DFT results

compound & space group & system & method & remark & result \\
\hline
wurtzite cadmium selenide & - & H dopant on a Se site & r2SCAN+rVV10 with HSE06 band edges + a hydrogenic model with r2SCAN's band mass & spin-orbit coupling matters here, and is left out; this method missed its lab check & trap level E$_t$ − E$_v$ (+1/0) 1.57 eV; trap depth E$_c$ − E$_t$ (+1/0) 0.02 eV \\
B-tantala & - & F dopant on an O site, 8f Wyckoff site, 2 Ta neighbours, mean distance 1.92 Å & HSE06 & the host's gap is unsure; this method missed its lab check & trap level E$_t$ − E$_v$ (+1/0) 4.53 eV; trap depth E$_c$ − E$_t$ (+1/0) 0.23 eV \\
monoclinic ZrO2 & P21/c & interstitial F, net spin 2 μB at charge +1 and 1 μB at charge 0, in a metastable form at charge +1 & HSE06 & the same atoms are lower as another defect; the host itself traps this carrier about as well & trap level E$_t$ − E$_v$ (+1/0) 0.27 eV; trap depth E$_c$ − E$_t$ (+1/0) 5.02 eV \\
wurtzite AlN & P63mc & Y on Al's site next to a vacancy of Al, net spin 1 μB at charge -2 and 0 μB at charge -3, in a metastable form at charge -2 & HSE06 & - & trap level E$_t$ − E$_v$ (−2/−3) 2.63 eV; trap depth E$_c$ − E$_t$ (−2/−3) 2.96 eV \\
cubic boron nitride & - & Ti dopant on a B site & r2SCAN with HSE06 band edges & less sure for a partly filled d or f shell; the host's gap may be too narrow; this method missed its lab check & trap level E$_t$ − E$_v$ (+1/0) 3.65 eV; trap depth E$_c$ − E$_t$ (+1/0) 2.14 eV; trap level E$_t$ − E$_v$ (0/−1) 5.56 eV; trap depth E$_c$ − E$_t$ (0/−1) 0.23 eV \\
rutile titania & - & Pd dopant on a Ti site & DD-RSH-CAM & less sure for a partly filled d or f shell; a lower state may be missing & trap level E$_t$ − E$_v$ (−2/−4) 3.60 eV; trap depth E$_c$ − E$_t$ (−2/−4) 0.48 eV \\
a vacancy of O beside a vacancy of O in the same plane in free-standing monolayer SnO & - & - & r2SCAN+rVV10 & such values missed their lab check & trap level E$_t$ − E$_v$ (−1/−2) 3.03 eV; trap depth E$_c$ − E$_t$ (−1/−2) 0.39 eV; vacuum-referenced (-1/-2) charge transition level -2.83 eV \\
HfZrO$_4$ (HZO) & P2$_1$ & B interstitial, ordered phase of the alloy & DD-RSH-CAM & a lower state may be missing; this method missed its lab check & trap level E$_t$ − E$_v$ (+3/−1) 4.91 eV; trap depth E$_c$ − E$_t$ (+3/−1) 1.83 eV \\
baddeleyite-type hafnia & - & Tc dopant on a Hf site, μ$_{tot}$(q = -4) = 1 μB, μ$_{tot}$(q = -5) = 0 μB & r2SCAN & one charge is never the lowest (negative U); an unsure charge correction; this method missed its lab check & trap level E$_t$ − E$_v$ (−4/−5) 4.17 eV; trap depth E$_c$ − E$_t$ (−4/−5) 0.41 eV \\
beta-silicon nitride & - & Li dopant on a Si site & DD-RSH-CAM & - & trap level E$_t$ − E$_v$ (0/−1) 1.61 eV; trap depth E$_c$ − E$_t$ (0/−1) 5.27 eV; trap level E$_t$ − E$_v$ (−1/−2) 2.26 eV; trap depth E$_c$ − E$_t$ (−1/−2) 4.63 eV; trap level E$_t$ − E$_v$ (−2/−3) 3.04 eV; trap depth E$_c$ − E$_t$ (−2/−3) 3.84 eV \\
substitutional P on the Se site in freestanding 1T-PtSe$_2$ monolayer & - & - & r2SCAN+rVV10 with spin–orbit coupling & such values missed their lab check & trap level E$_t$ − E$_v$ (+1/0) -0.17 eV; trap depth E$_c$ − E$_t$ (+1/0) 1.56 eV; vacuum-referenced (+1/0) charge transition level -5.92 eV; trap level E$_t$ − E$_v$ (0/−1) 0.86 eV; trap depth E$_c$ − E$_t$ (0/−1) 0.53 eV; vacuum-referenced (0/-1) charge transition level -4.89 eV \\
GaAl7N8 & Cm & interstitial H, an ordered alloy & G0W0@r2SCAN + r2SCAN relaxation energies & a lower state may be missing; the host's gap may be too narrow; not converged with the cell's size; not checked against measurements & trap level E$_t$ − E$_v$ (+1/−1) 3.39 eV \\